Computed values

Within r2SCAN+rVV10, non-crystalline Si<sub>0.795</sub>C<sub>0.148</sub>N<sub>0.057</sub>:H (12 at.% H, 2.350 g/cc) (remark: a learned potential made the glass; this method failed its lab check; its conductivities tend to be low) is found to have a κ<sub>AF</sub> at 600 K of 0.764 W/m·K.
non-crystalline Al-B-Si-O (cation ratio Al:B:Si = 57:35:8) was studied in r2SCAN+rVV10 (remark: a learned potential made the glass; this method failed its lab check; its conductivities tend to be low), where its κ<sub>AF</sub> at 600 K equals 1.27 W/m·K.
Within r2SCAN+rVV10, non-crystalline AsS (remark: a learned potential made the glass; this method failed its lab check; its conductivities tend to be low) is found to have a κ<sub>AF</sub> at 600 K of 0.180 W/m·K.
Within r2SCAN+rVV10, non-crystalline Si<sub>22.2</sub>Zr<sub>9.5</sub>Al<sub>7.9</sub>O<sub>30.2</sub>N<sub>30.2</sub> (remark: a learned potential made the glass; this method failed its lab check; its conductivities tend to be low) is found to have a κ<sub>AF</sub> at 600 K of 1.25 W/m·K.
Within r2SCAN+rVV10, non-crystalline Sn-Si-Ga-O (cation ratio Sn:Si:Ga = 53:27:20) (remark: a learned potential made the glass; this method failed its lab check; its conductivities tend to be low) is found to have a κ<sub>AF</sub> at 600 K of 0.777 W/m·K.
Within r2SCAN+rVV10, amorphous Zr90La10 oxynitride with 39% N (remark: a learned potential made the glass; this method failed its lab check; its conductivities tend to be low) is found to have a κ<sub>AF</sub> at 600 K of 1.08 W/m·K.
Within r2SCAN+rVV10, non-crystalline Ta-Hf-Ge-Si-O (cation ratio Ta:Hf:Ge:Si = 62:17:11:10) (remark: a learned potential made the glass; this method failed its lab check; its conductivities tend to be low) is found to have a κ<sub>AF</sub> at 100 K of 0.336 W/m·K, a κ<sub>AF</sub> at 150 K of 0.444 W/m·K, a κ<sub>AF</sub> at 200 K of 0.523 W/m·K, a κ<sub>AF</sub> at 250 K of 0.582 W/m·K, a κ<sub>AF</sub> at 400 K of 0.687 W/m·K and a κ<sub>AF</sub> at 500 K of 0.724 W/m·K.
non-crystalline ITZO (Zn:Sn:In = 75:20:5) was studied in r2SCAN+rVV10 (remark: a learned potential made the glass; this method failed its lab check; its conductivities tend to be low), where its κ<sub>AF</sub> at 600 K equals 0.864 W/m·K.
Within r2SCAN+rVV10, non-crystalline germanium-antimony-tellurium-selenium (44 at.% Ge, 14 at.% Sb, 13 at.% Te and 29 at.% Se) (remark: a learned potential made the glass; this method failed its lab check; its conductivities tend to be low) is found to have a κ<sub>AF</sub> at 100 K of 0.165 W/m·K, a κ<sub>AF</sub> at 150 K of 0.174 W/m·K, a κ<sub>AF</sub> at 200 K of 0.178 W/m·K, a κ<sub>AF</sub> at 250 K of 0.180 W/m·K, a κ<sub>AF</sub> at 400 K of 0.182 W/m·K and a κ<sub>AF</sub> at 500 K of 0.183 W/m·K.
Within r2SCAN+rVV10, amorphous In91Si9 oxide (remark: a learned potential made the glass; this method failed its lab check; its conductivities tend to be low) is found to have a κ<sub>AF</sub> at 600 K of 0.836 W/m·K.
amorphous Ge27As23Se44S6 was studied in r2SCAN+rVV10 (remark: a learned potential made the glass; this method failed its lab check; its conductivities tend to be low), where its κ<sub>AF</sub> at 600 K equals 0.159 W/m·K.
Within r2SCAN+rVV10, an amorphous solid of 5.0% Ga, 20.0% Ge, 75.0% Se by atoms (remark: a learned potential made the glass; this method failed its lab check; its conductivities tend to be low) is found to have a κ<sub>AF</sub> at 100 K of 0.128 W/m·K, a κ<sub>AF</sub> at 150 K of 0.136 W/m·K, a κ<sub>AF</sub> at 200 K of 0.140 W/m·K, a κ<sub>AF</sub> at 250 K of 0.142 W/m·K, a κ<sub>AF</sub> at 400 K of 0.144 W/m·K and a κ<sub>AF</sub> at 500 K of 0.145 W/m·K.
non-crystalline antimony-tellurium (59 at.% Sb and 41 at.% Te) was studied in r2SCAN+rVV10 (remark: a learned potential made the glass; this method failed its lab check; its conductivities tend to be low), where its κ<sub>AF</sub> at 600 K equals 0.165 W/m·K.
Within r2SCAN+rVV10, amorphous Zr42Al30Hf28 oxynitride with 10% N (remark: a learned potential made the glass; this method failed its lab check; its conductivities tend to be low) is found to have a κ<sub>AF</sub> at 100 K of 0.422 W/m·K, a κ<sub>AF</sub> at 150 K of 0.613 W/m·K, a κ<sub>AF</sub> at 200 K of 0.759 W/m·K, a κ<sub>AF</sub> at 250 K of 0.866 W/m·K, a κ<sub>AF</sub> at 400 K of 1.04 W/m·K and a κ<sub>AF</sub> at 500 K of 1.10 W/m·K.
non-crystalline Na<sub>13.3</sub>O<sub>60</sub>Si<sub>26.7</sub> was studied in r2SCAN+rVV10 (remark: a learned potential made the glass; this method failed its lab check; its conductivities tend to be low), where its κ<sub>AF</sub> at 100 K equals 0.416 W/m·K, its κ<sub>AF</sub> at 150 K equals 0.560 W/m·K, its κ<sub>AF</sub> at 200 K equals 0.655 W/m·K, its κ<sub>AF</sub> at 250 K equals 0.723 W/m·K, its κ<sub>AF</sub> at 400 K equals 0.842 W/m·K and its κ<sub>AF</sub> at 500 K equals 0.886 W/m·K.
Within r2SCAN+rVV10, non-crystalline Zr-Ta-Hf-O (cation ratio Zr:Ta:Hf = 65:29:6) (remark: a learned potential made the glass; this method failed its lab check; its conductivities tend to be low) is found to have a κ<sub>AF</sub> at 100 K of 0.430 W/m·K, a κ<sub>AF</sub> at 150 K of 0.610 W/m·K, a κ<sub>AF</sub> at 200 K of 0.742 W/m·K, a κ<sub>AF</sub> at 250 K of 0.837 W/m·K, a κ<sub>AF</sub> at 400 K of 0.989 W/m·K and a κ<sub>AF</sub> at 500 K of 1.04 W/m·K.
non-crystalline Hf<sub>20.9</sub>La<sub>15</sub>Zr<sub>3.6</sub>O<sub>38.7</sub>N<sub>21.8</sub> was studied in r2SCAN+rVV10 (remark: a learned potential made the glass; this method failed its lab check; its conductivities tend to be low), where its κ<sub>AF</sub> at 600 K equals 0.835 W/m·K.
Within r2SCAN+rVV10, non-crystalline Nb-La-Ti-O (cation ratio Nb:La:Ti = 39:37:24) (remark: a learned potential made the glass; this method failed its lab check; its conductivities tend to be low) is found to have a κ<sub>AF</sub> at 100 K of 0.396 W/m·K, a κ<sub>AF</sub> at 150 K of 0.538 W/m·K, a κ<sub>AF</sub> at 200 K of 0.640 W/m·K, a κ<sub>AF</sub> at 250 K of 0.713 W/m·K, a κ<sub>AF</sub> at 400 K of 0.832 W/m·K and a κ<sub>AF</sub> at 500 K of 0.869 W/m·K.
Within r2SCAN+rVV10, non-crystalline Zn/Ta-doped TiO<sub>2</sub> (17 cation % Zn and 7 cation % Ta) (remark: a learned potential made the glass; this method failed its lab check; its conductivities tend to be low) is found to have a κ<sub>AF</sub> at 100 K of 0.496 W/m·K, a κ<sub>AF</sub> at 150 K of 0.728 W/m·K, a κ<sub>AF</sub> at 200 K of 0.899 W/m·K, a κ<sub>AF</sub> at 250 K of 1.02 W/m·K, a κ<sub>AF</sub> at 400 K of 1.22 W/m·K and a κ<sub>AF</sub> at 500 K of 1.28 W/m·K.
non-crystalline Si<sub>26.8</sub>Al<sub>12.4</sub>Ca<sub>2.1</sub>O<sub>28.2</sub>N<sub>30.6</sub> was studied in r2SCAN+rVV10 (remark: a learned potential made the glass; this method failed its lab check; its conductivities tend to be low), where its κ<sub>AF</sub> at 600 K equals 1.52 W/m·K.
amorphous Ge23Si6Se71 was studied in r2SCAN+rVV10 (remark: a learned potential made the glass; this method failed its lab check; its conductivities tend to be low), where its κ<sub>AF</sub> at 100 K equals 0.121 W/m·K, its κ<sub>AF</sub> at 150 K equals 0.130 W/m·K, its κ<sub>AF</sub> at 200 K equals 0.134 W/m·K, its κ<sub>AF</sub> at 250 K equals 0.136 W/m·K, its κ<sub>AF</sub> at 400 K equals 0.138 W/m·K and its κ<sub>AF</sub> at 500 K equals 0.139 W/m·K.
non-crystalline Ta-La-O (cation ratio Ta:La = 75:25) was studied in r2SCAN+rVV10 (remark: a learned potential made the glass; this method failed its lab check; its conductivities tend to be low), where its κ<sub>AF</sub> at 600 K equals 0.807 W/m·K.
Within r2SCAN+rVV10, non-crystalline silicon-tellurium-sulfur (15 at.% Si, 50 at.% Te and 35 at.% S) (remark: a learned potential made the glass; the alloy has partly unmixed; this method failed its lab check; its conductivities tend to be low) is found to have a κ<sub>AF</sub> at 600 K of 0.141 W/m·K.
non-crystalline SiC<sub>0.163</sub> (2.431 g/cc) was studied in r2SCAN+rVV10 (remark: a learned potential made the glass; this method failed its lab check; its conductivities tend to be low), where its κ<sub>AF</sub> at 100 K equals 0.413 W/m·K, its κ<sub>AF</sub> at 150 K equals 0.558 W/m·K, its κ<sub>AF</sub> at 200 K equals 0.643 W/m·K, its κ<sub>AF</sub> at 250 K equals 0.693 W/m·K, its κ<sub>AF</sub> at 400 K equals 0.761 W/m·K and its κ<sub>AF</sub> at 500 K equals 0.779 W/m·K.